Simulation summary

- HfSiO4 in I41/amd, Si on Hf's site next to a vacancy of O, charge 0, atom: Hf with 7 O at 2.10 to 2.30 Å, 2.2 Å from the defect: PBEsol ΔSCF on r2SCAN geometries (remark: such values missed their lab check, which had only other elements; the frozen core may make Hf's shifts 10 to 20% too large) core-level Hf 4f binding-energy shift (relative to the perfect crystal) -0.37 eV